First-principles data

* cubic boron antimonide, (110) slab, t<sub>film</sub> = 7.5 Å: DFT-PBEsol ionization potential 4.78 eV